[r²SCAN] HfZrRh2Cu2In2 (P-4m2): interband imaginary permittivity ε″ at 0.5 eV = 35, interband imaginary permittivity ε″ at 0.75 eV = 8.4, interband imaginary permittivity ε″ at 1 eV = 16, interband imaginary permittivity ε″ at 1.25 eV = 41, interband imaginary permittivity ε″ at 1.5 eV = 18, interband imaginary permittivity ε″ at 2 eV = 9.4
[r²SCAN] sodium palladium hydride (NaPd3H2) (Cmmm, no. 65): Pd 4d orbital occupancy per atom = 9.5, occupied Pd 4d band center relative to the Fermi level = -2.52 eV, H 1s orbital occupancy per atom = 1.1, occupied H 1s band center relative to the Fermi level = -6.96 eV
[r²SCAN] GdAgP4O12 (P21/c, no. 14): computed E_g^dir = 3.92 eV
[r²SCAN] RbTlSO4 (Cmcm, no. 63): average Rb Bader charge = 0.89 e, average Tl Bader charge = 0.85 e, average S Bader charge = 4.03 e, average O Bader charge = -1.44 e
[r²SCAN] half-Heusler TiIrSb: elastic modulus c11 = 257 GPa, elastic modulus c12 = 129 GPa, elastic modulus c44 = 76.2 GPa
[r²SCAN] hafnium zirconium carbide (Hf2ZrC2) (R-3m, no. 166): magnitude of e²qQ/h at the Zr site = 1.54 MHz, highest-frequency Zr NQR line = 0.463 MHz, V_zz(C) = 0.42 ×10²¹ V/m², C quadrupolar asymmetry parameter η_Q = 0.00
[r2SCAN+rVV10] C4H12N2O9SU (C2/m, no. 12): E_hull = 292 meV/atom, E_coh per atom = 4.43 eV per atom, density = 2.84 g cm⁻³, formation energy with SOC = -0.872 eV per atom
[r²SCAN] calcium nickel copper phosphide (CaNiCuP2) (I-4m2, no. 119): interband imaginary permittivity ε″ at 0.5 eV = 13, interband imaginary permittivity ε″ at 0.75 eV = 10, interband imaginary permittivity ε″ at 1 eV = 7.3, interband imaginary permittivity ε″ at 1.25 eV = 9.3, interband imaginary permittivity ε″ at 1.5 eV = 25, interband imaginary permittivity ε″ at 2 eV = 10
[r2SCAN+U+rVV10] sodium manganese iodide (NaMn3I8) (R-3m, no. 166): computed E_CBM − E_VBM in the gapped spin channel = 3.10 eV
[r²SCAN] Ba2La2Si4O13 (P-1, no. 2): band-gap shift per unit pressure = 69.2 meV/GPa, computed band-gap deformation potential dE_g/d ln V = -6.36 eV, computed a_V (lowest direct gap) = -6.53 eV, bulk modulus = 91.9 GPa
[r²SCAN] ScRhPdCu intermetallic (Pmmm, no. 47): colour parameter L* = 81, a* coordinate in CIELAB color space = -2, b* (CIELAB color) = -2, C* value in CIELAB color space = 3
[r2SCAN+rVV10] Cs4I3Cl (Cmmm, no. 65): effective mass of holes in the c direction = 2.0 m_e, m*_h,a = 38 m_e
[r²SCAN] HfZr2Ti intermetallic (I-4m2, no. 119): reflectivity for light of wavelength 450 nm = 53 %, reflectivity for light of wavelength 550 nm = 55 %, reflectivity for light of wavelength 633 nm = 58 %, reflectivity for light of wavelength 650 nm = 59 %
[r2SCAN+rVV10 shifted to the HSE06 gap] indium aluminum chloride (InAlCl6) (C2, no. 5): long-wavelength index of refraction = 1.81, high-frequency relative permittivity = 3.27, index of refraction n for 589 nm light = 1.84, birefringence Δn at long wavelengths = 0.043, birefringence (λ = 589 nm) = 0.048, reciprocal dispersive power = 40
[r²SCAN] V4CrMn5 intermetallic (P4/mmm, no. 123): nearest-neighbour bond length d(V–Mn) = 2.58 Å, nearest-neighbour bond length d(Cr–Mn) = 2.63 Å
[r²SCAN] Y3Mg3Ag2Au (P-62m): average Y Bader charge = 1.58 e, average Mg Bader charge = 1.31 e, average Ag Bader charge = -2.62 e, average Au Bader charge = -3.42 e
[r²SCAN] Sc2Pd3Cu3 intermetallic (Pmmm, no. 47): cell volume per atom = 14.8 A^3/atom
[r²SCAN] barium aluminum oxide (Ba3AlO4) (Pnma, no. 62): ⟨V_Bader⟩(Ba) = 26.9 Å3, ⟨V_Bader⟩(Al) = 3.5 Å3, ⟨V_Bader⟩(O) = 16.7 Å3
[r²SCAN] ZrTiSbAs (P-6m2, no. 187): ⟨V_Bader⟩(Zr) = 15.1 Å3, ⟨V_Bader⟩(Ti) = 11.2 Å3, ⟨V_Bader⟩(Sb) = 31.2 Å3, ⟨V_Bader⟩(As) = 25.6 Å3
[r2SCAN+rVV10] barium lanthanum silver selenide (Ba2LaAg5Se6) (C2/m, no. 12): hole mass along the b-axis = 0.42 m_e, hole effective mass at 4° from [10−1] = 1.5 m_e, hole effective mass at 9° from [101] = 2.3 m_e
[r2SCAN+rVV10] copper chromium telluride (Cu2CrTe4) (I-42m, no. 121): density of states at the Fermi level = 0.40 per eV per atom
[HSE06] strontium palladium oxide (Sr4PdO6) (R-3c, no. 167): computed E_g^dir = 3.32 eV, computed E_g^SOC = 3.32 eV
[r²SCAN] cubic Zn3N2: average Zn Bader charge = 1.05 e, average N Bader charge = -1.57 e
[r²SCAN] antiferroelectric KCN: energy separation between the two highest valence bands = 0.18 eV